Calculated properties

DFT (r2SCAN) predicts that Ca₂Pt₂Al₃ in C2/m, #12 has a reflectance (450 nm) of 48 %, a reflectance (550 nm) of 51 %, a reflectance (633 nm) of 54 % and a reflectance (650 nm) of 55 %. DFT (r2SCAN) predicts that BaAg₃ in R3̄m, #166 has a reflectance (450 nm) of 56 %, a reflectance (550 nm) of 59 %, a reflectance (633 nm) of 62 % and a reflectance (650 nm) of 63 %. DFT (r2SCAN) gives Ba₂Pd₄AgSn₃ in P4̄m2, #115 a reflectance (450 nm) of 38 %, a reflectance (550 nm) of 49 %, a reflectance (633 nm) of 61 % and a reflectance (650 nm) of 62 %. DFT (r2SCAN) predicts that MgNbIr₂ in P4/mmm, #123 has a reflectance (450 nm) of 53 %, a reflectance (550 nm) of 55 %, a reflectance (633 nm) of 59 % and a reflectance (650 nm) of 60 %. DFT (r2SCAN) gives Pd4Ag3Zn2 in C2/m a reflectance (450 nm) of 50 %, a reflectance (550 nm) of 58 %, a reflectance (633 nm) of 59 % and a reflectance (650 nm) of 60 %. DFT (r2SCAN) predicts that V₄FeRh in P4/mmm, #123 has a reflectance (450 nm) of 58 %, a reflectance (550 nm) of 62 %, a reflectance (633 nm) of 60 % and a reflectance (650 nm) of 60 %. DFT (r2SCAN) gives SrLaAgAu in Amm2, #38 a reflectance (450 nm) of 47 %, a reflectance (550 nm) of 47 %, a reflectance (633 nm) of 59 % and a reflectance (650 nm) of 61 %. DFT (r2SCAN) gives TiTa3V8 in P3m1 a reflectance (450 nm) of 62 %, a reflectance (550 nm) of 63 %, a reflectance (633 nm) of 62 % and a reflectance (650 nm) of 62 %. DFT (r2SCAN) predicts that Y₂AgAu₃Al₄ in P4̄m2, #115 has a reflectance (450 nm) of 45 %, a reflectance (550 nm) of 43 %, a reflectance (633 nm) of 57 % and a reflectance (650 nm) of 58 %. DFT (r2SCAN) gives Sc₅PtCu₂ in I4/mcm, #140 a reflectance (450 nm) of 41 %, a reflectance (550 nm) of 51 %, a reflectance (633 nm) of 55 % and a reflectance (650 nm) of 56 %. DFT (r2SCAN) gives Sc₄CoGe₈ in Pmm2, #25 a reflectance (450 nm) of 52 %, a reflectance (550 nm) of 51 %, a reflectance (633 nm) of 52 % and a reflectance (650 nm) of 53 %. DFT (r2SCAN) gives Ca5Pd2Pt in I4/mcm a reflectance (450 nm) of 44 %, a reflectance (550 nm) of 52 %, a reflectance (633 nm) of 60 % and a reflectance (650 nm) of 59 %. DFT (r2SCAN) predicts that MnNi4Ga3 in R-3m has a reflectance (450 nm) of 44 %, a reflectance (550 nm) of 44 %, a reflectance (633 nm) of 47 % and a reflectance (650 nm) of 48 %. DFT (r2SCAN) predicts that V₅Mo₂Ir in I4/mmm, #139 has a reflectance (450 nm) of 55 %, a reflectance (550 nm) of 59 %, a reflectance (633 nm) of 63 % and a reflectance (650 nm) of 62 %. DFT (r2SCAN) gives LaPtTl in P6̄2m, #189 a reflectance (450 nm) of 44 %, a reflectance (550 nm) of 50 %, a reflectance (633 nm) of 59 % and a reflectance (650 nm) of 61 %. DFT (r2SCAN) gives PdTi₃S₆ in P3̄1c, #163 a reflectance (450 nm) of 33 %, a reflectance (550 nm) of 39 %, a reflectance (633 nm) of 40 % and a reflectance (650 nm) of 39 %. DFT (r2SCAN) gives Y₄Mg₇Si₆ in C2/m, #12 a reflectance (450 nm) of 49 %, a reflectance (550 nm) of 48 %, a reflectance (633 nm) of 49 % and a reflectance (650 nm) of 50 %. DFT (r2SCAN) predicts that Mg4Ag4Zn3 in I4/mmm has a reflectance (450 nm) of 73 %, a reflectance (550 nm) of 76 %, a reflectance (633 nm) of 73 % and a reflectance (650 nm) of 73 %. DFT (r2SCAN) gives NiRh₃As₂ in Ibam, #72 a reflectance (450 nm) of 49 %, a reflectance (550 nm) of 49 %, a reflectance (633 nm) of 51 % and a reflectance (650 nm) of 52 %. DFT (r2SCAN) predicts that CaLaMg₁₀ in Pmmm, #47 has a reflectance (450 nm) of 72 %, a reflectance (550 nm) of 69 %, a reflectance (633 nm) of 71 % and a reflectance (650 nm) of 71 %. DFT (r2SCAN) gives CaBiO3 in Pnma a reflectance (450 nm) of 14 %, a reflectance (550 nm) of 18 %, a reflectance (633 nm) of 18 % and a reflectance (650 nm) of 17 %. DFT (r2SCAN) gives SrPtAl in Pbcm, #57 a reflectance (450 nm) of 57 %, a reflectance (550 nm) of 52 %, a reflectance (633 nm) of 47 % and a reflectance (650 nm) of 47 %. DFT (r2SCAN) predicts that BaPtAuZn₂ in I4mm, #107 has a reflectance (450 nm) of 50 %, a reflectance (550 nm) of 55 %, a reflectance (633 nm) of 66 % and a reflectance (650 nm) of 66 %. DFT (r2SCAN) predicts that AgPd₂Te₂ in C2/m, #12 has a reflectance (450 nm) of 32 %, a reflectance (550 nm) of 46 %, a reflectance (633 nm) of 58 % and a reflectance (650 nm) of 61 %. DFT (r2SCAN) gives Y₃Ru₃Ge₂Si in P6̄2m, #189 a reflectance (450 nm) of 42 %, a reflectance (550 nm) of 48 %, a reflectance (633 nm) of 55 % and a reflectance (650 nm) of 57 %. DFT (r2SCAN) gives Ac2IrHg in R-3m a reflectance (450 nm) of 50 %, a reflectance (550 nm) of 56 %, a reflectance (633 nm) of 59 % and a reflectance (650 nm) of 59 %. DFT (r2SCAN) predicts that YV₆Sn₄Ge₂ in P6/mmm, #191 has a reflectance (450 nm) of 46 %, a reflectance (550 nm) of 50 %, a reflectance (633 nm) of 50 % and a reflectance (650 nm) of 51 %. DFT (r2SCAN) predicts that Nb3RuB7 in Cmcm has a reflectance (450 nm) of 56 %, a reflectance (550 nm) of 63 %, a reflectance (633 nm) of 66 % and a reflectance (650 nm) of 66 %. DFT (r2SCAN) predicts that LaMgPd in P6̄2m, #189 has a reflectance (450 nm) of 44 %, a reflectance (550 nm) of 59 %, a reflectance (633 nm) of 65 % and a reflectance (650 nm) of 66 %. DFT (r2SCAN) gives La2Ru in Pnma a reflectance (450 nm) of 53 %, a reflectance (550 nm) of 52 %, a reflectance (633 nm) of 53 % and a reflectance (650 nm) of 53 %. DFT (r2SCAN) gives Ni₇As in Fm3̄m, #225 a reflectance (450 nm) of 63 %, a reflectance (550 nm) of 64 %, a reflectance (633 nm) of 65 % and a reflectance (650 nm) of 65 %. DFT (r2SCAN) predicts that BaAuIn6 in P4/mmm has a reflectance (450 nm) of 65 %, a reflectance (550 nm) of 63 %, a reflectance (633 nm) of 60 % and a reflectance (650 nm) of 59 %.